First-principles data

amorphous HfO2 with 6.7 OH per nm², reaction O-H* + HfCl4 → O-HfCl3* + HCl at a full inhibitor layer of pyrrole (bound by pyrrole + OH* → C4H4N* + H2O; 3.3 per nm²), less one molecule per cell,, 1.19 nm² cell, gas at 10 Pa by transition-state theory on optB88-vdW//r2SCAN+rVV10 (remark: not checked against measurements; one patch of a glass that a learned potential made; with estimated vibrations) → Arrhenius parameter Ea for the rate constant from the adsorbed state at 250 °C 1.33 eV, log k (base 10, k in s⁻¹) for the surface reaction from the adsorbed state at 250 °C 0.3, log10 of the backward rate constant (s⁻¹) at 250 °C 10.2, log10 of the desorption rate constant of the gaseous product in s⁻¹ at 250 °C 12.4, base-10 logarithm of the reactive sticking coefficient, 250 °C 0.0
a-Al2O3 (7.2 OH/nm²), reaction [C6H5N]H* + MoO2Br2 → [C6H5N]MoO2Br* + HBr at a full inhibitor layer of aniline (bound by aniline + OH* → C6H6N* + H2O; 4.5 per nm²), less one molecule per cell,, 1.11 nm² surface unit cell, gas-phase pressure of 10 Pa by transition-state theory on HSE06-D3(BJ)//r2SCAN+rVV10 (remark: not checked against measurements; one patch of a glass that a learned potential made; the slab has a lower form; with estimated vibrations) → Arrhenius parameter Ea for the rate constant from the adsorbed state at 400 °C 1.17 eV, log k (base 10, k in s⁻¹) for the surface reaction from the adsorbed state at 400 °C 4.4, log10 of the backward rate constant (s⁻¹) at 400 °C 9.0, base-10 logarithm of the reactive sticking coefficient, 400 °C -6.8